DFT results

formula	space group	system	method	remark	result
EuB6 (europium hexaboride)	Pm-3m	(110) face, 8.8 Å thick	PBEsol	-	highest spin magnetic moment among all atomic sites 6.641 μ_B
(010) MoPt2-type VPt2 surface	-	5.7 Å thick	SevenNet-l3i5 (machine-learned potential)	-	surface energy per unit area 2.01 J/m2
A15 trichromium silicide	-	gallium atom occupying a silicon lattice site, with 25% gallium	PBE	-	unit-cell parameter a 4.530 Å; ⟨d⟩ from the doped site to its 12 NNs 2.559 Å; change in average atomic volume 1.313 %
(11-20) theta-tantalum mononitride surface	P-6m2	7.4 Å thick	r2SCAN	-	surface energy per unit area 3.46 J/m2
ZnIn2TeSe3	Cm	-	PBEsol	-	calculated bandgap energy 0.59 eV
Ni3PdSi4	Pm	indium atom occupying a silicon lattice site (site 4 of 4), with 12.5% indium	PBEsol	-	mean density of states in a window of roughly ±0.4 eV centred on EF 0.289 states/eV per atom
(001) Ta2NbC3 surface	I4/mmm	20.0 Å thick	PBE	-	WF 3.73 eV
ordered Zn8GaSe1.5S3Te4.5	Cm	far configuration	PBEsol	doubtful	E_int of the pair (< 0 for attraction) -0.494 eV